Calculated properties

| formula | space group | system | functional | remark | result |
|---|---|---|---|---|---|
| Ta₄N₅ | I4/m, #87 | F bound to the N vacancy, most favorable of the nonequivalent N sites, F surrounded by 4 Ta and 12 N, counting the cost of creating the vacancy, chemical potentials of F from gaseous F₂ and of N from its elemental phase | PBEsol on rescaled r2SCAN geometries | not checked against measurements | solution energy (without zero-point energy) 0.24 eV; solution energy (with zero-point energy from r2SCAN) 0.25 eV |
| PtAl₂ | Fm3̄m, #225 | point defect Nᵢ, energetically preferred site: N bonded to 4 Al, host Pt pushed off lattice sites, relative to gaseous N₂ | r2SCAN | not checked against measurements; the lowest interstitial has a host atom off its site, which may take a high barrier to reach; in the undisturbed crystal it would dissolve less, bind to vacancies much more strongly and perhaps move faster | solution energy (without zero-point energy) 0.31 eV; solution energy (with zero-point energy) 0.32 eV |
| TiSi₂ | Cmcm, #63 | point defect Ge_Si, most favorable crystallographically distinct site, rich conditions limited only by the pure elements or spontaneous vacancies, no other intermetallics or compounds included | r2SCAN | not checked against measurements | solution energy (Ti-rich, Ge from bulk Ge) -0.38 eV; solution energy (Si-rich, Ge from bulk Ge) 0.32 eV |
| Mo₃Si | Pm3̄n, #223 | point defect Ta_Si | RPBE on r2SCAN geometries | not checked against measurements | solution energy (against bulk Ta and bulk Si) 1.84 eV |
| RuSi | Pm3̄m, #221 | point defect Inᵢ | r2SCAN | not checked against measurements; it pushes an atom of Si off its site | solution energy (against bulk In) 8.09 eV |
| interstitial Sb in amorphous NbN | - | atom relaxed after insertion at the largest voids, unweighted mean over sites | RPBE on r2SCAN geometries | not checked against measurements; a learned potential made the glass; an estimate, as the glass settled further at some sites; the glass settled further at some sites | solution energy (against bulk Sb) 1.81 eV |
| interstitial Na in amorphous GeS₂ | - | q = +1, midgap Fermi level, mean over the most stable site in each supercell | r2SCAN | not checked against measurements; a learned potential made the glass; the guest binds to a flaw of the glass in some cells; the glass settled further in some cells | solution energy (against bulk Na) -1.86 eV; solution energy (against a free Na atom) -2.94 eV |
| TiC | Fm3̄m, #225 | P bound to the Ti vacancy, P in a 4C shell, host C pushed off the lattice, vacancy formation included, P2 gas and pure Ti as reservoirs | RPBE on rescaled r2SCAN geometries | not checked against measurements | solution energy (without zero-point energy) 3.90 eV; solution energy (with zero-point energy from r2SCAN) 3.97 eV |
| ZrB₂ | P6/mmm, #191 | point defect Rh_B, chemical potentials bounded by the elemental phases or spontaneous vacancy formation, competing compounds not considered | optB86b-vdW on r2SCAN geometries | not checked against measurements; may not be converged with the cell's size | solution energy (Zr-rich, Rh from bulk Rh) 2.65 eV; solution energy (B-rich, Rh from bulk Rh) 4.23 eV |
| Ta₃N₅ in the amorphous state | - | one Ar atom, site of lowest insertion energy in one supercell, nearest atom of the unperturbed glass 0.55 Å from its center, tightest contact Ar–N 2.60 Å | PBE0-D3(BJ) on r2SCAN+rVV10 geometries | not checked against measurements; a learned potential made the glass; bonds of the glass change; counted from a lower form of the glass | solution energy (from the free gas, negative if bound) 1.39 eV |
| an extra Hf atom in amorphous Si3N4 | - | charge +1, Fermi level at mid-gap, mean over cells' lowest sites | DD-PBE0 on r2SCAN geometries | not checked against measurements; a learned potential made the glass; the guest binds to a flaw of the glass in some cells; charge or spin leaves the guest in some cells | solution energy (against a free Hf atom) -6.15 eV |
| NbAl3 | I4/mmm | Au on Al's site, the lowest of the inequivalent sites, rich limits set by the pure elements or spontaneous vacancies, ignoring other compounds | r2SCAN | not checked against measurements | solution energy (Nb-rich, Au from bulk Au) -0.24 eV; solution energy (Al-rich, Au from bulk Au) 0.40 eV |